Computed values

[TASK] NaAgTe (Cmme, No. 67): calculated band gap = 3.33 eV
[DFT-PBEsol] Rh2CoGe (I4/mmm, No. 139): density of states within about 0.2 eV of the Fermi energy = 1.002 states/eV per atom, mean Fermi velocity ⟨vF⟩ = 2.671 10⁵ m/s, spin polarisation of the electronic states near the Fermi level = -41.25 %, isotropic shear modulus μ (Hill approximation) = 87.00 GPa, VRH-averaged elastic modulus E = 232.4 GPa, c11 = 311.5 GPa
[vdW-DF-C09] K3LuH2F4 (C2/m, No. 12) (remark: doubtful): me* = 1.35 m_e
[DFT-r2SCAN] ordered In0.5Al0.5As (P3m1, No. 156): calculated band gap = 0.86 eV
[DFT-r2SCAN] CaHfCl6 (R-3, No. 148): bulk modulus B0 = 19 GPa
[DFT-HSE06] RhSnTe (P21/c), at 0.5 GPa: distance from Rh to its farthest first-shell neighbor = 2.684 Å, ΔV/V = -0.454 %
[PET-OMAD-S (machine-learned potential)] PtAu8 (I4/mmm, No. 139): c44 = 29.75 GPa, ν_VRH = 0.437, longitudinal sound velocity vl (polycrystalline) = 3.240 km s⁻¹, transverse acoustic velocity vT in polycrystalline form = 1.084 km s⁻¹, θD from the mean sound velocity = 143.7 K
[HSE06@PBE] Ba2LaSbO6 (R-3, No. 148), -1.5% biaxial strain in the (0001) plane: calculated band gap = 6.08 eV
[r2SCAN+SOC] Fe5Si (P4/mmm): density of states within about 0.2 eV of the Fermi energy = 0.497 states/eV per atom, maximum atom-resolved spin moment = 2.756 μB, magnitude of the largest atomic orbital magnetic moment = 0.045 μB
[HSEsol] C10H8Br2F2N2Ni (P-1, No. 2), at 0.5 GPa: calculated direct band gap = 3.562 eV
[DFT-PBEsol] Mn2FeNi3 (P4/mmm): c44 = 165.6 GPa, ν_VRH = 0.267, longitudinal sound velocity vl (polycrystalline) = 6.481 km s⁻¹, transverse acoustic velocity vT in polycrystalline form = 3.652 km s⁻¹, θD from the mean sound velocity = 551.3 K
[DFT-r2SCAN] orthorhombic-I HfO2 (Pbca, No. 61), +4.5% shear strain between [001] and [010]: me* = 1.21 m_e